{"compound": "ScCuOS", "space_group": "P4/nmm, #129", "system": "at a pressure of 5 GPa", "method": "PBEsol", "lowest zone-center optical phonon frequency (negative if imaginary) [cm^-1]": 62.86, "mean electronic dielectric constant ε_∞": 8.853, "static refractive index n(0) averaged over directions": 2.975, "refractive index difference n_e − n_o": -0.165}
{"compound": "SnGeSi6", "space_group": "Pmm2, #25", "system": "under +4.5% shear between [010] and [001]", "method": "HSE06", "remark": "without LO-TO splitting", "maximum zone-center phonon frequency (no LO-TO splitting) [cm^-1]": 501}
{"compound": "theta-TaN", "space_group": "P-6m2", "system": "-1.5% biaxial strain in the (10-10) plane", "method": "r²SCAN", "lowest zone-center optical phonon frequency (negative if imaginary) [cm^-1]": 541.2}
{"compound": "In3P2Sb", "space_group": "Cm", "method": "r²SCAN", "lowest zone-center optical phonon frequency (negative if imaginary) [cm^-1]": 36.60}
{"compound": "MgHf3N4", "space_group": "Pm-3m", "method": "HSE06", "remark": "doubtful: it includes the strain energy of another functional's geometry", "enthalpy of formation [eV per atom]": -1.68}
{"compound": "In2Sc3P2N3", "space_group": "C2/m", "method": "SOGGA", "remark": "doubtful: it includes the strain energy of another functional's geometry", "enthalpy of formation [eV per atom]": -0.81}
{"compound": "3R-NbSe2", "space_group": "R3m, #160", "system": "-0.5% isotropic strain within the (0001) plane", "method": "GFN1-xTB (tight binding)", "remark": "doubtful: it relaxed to a cell whose proportions differ from the given one's by over 8%", "density of electronic states g(E) within roughly 0.2 eV on either side of the Fermi level [states/eV per atom]": 1.482, "mean magnitude of the group velocity on the Fermi surface [10⁵ m/s]": 1.254, "strain energy [meV per atom]": 0.127, "average in-plane stress (tensile positive) [GPa]": -0.489}
{"compound": "RbNaPtH2", "space_group": "R3m", "method": "r²SCAN", "remark": "doubtful: two programs disagree under PBEsol", "orientationally averaged effective hole mass (harmonic average) [m0]": 6.269}